formula & space group & theory & E$_{form}$ [eV per atom] \\
\hline
intermetallic LiCu$_2$ & P$\bar{3}$m1, no. 164 & PBEsol & 0.0 \\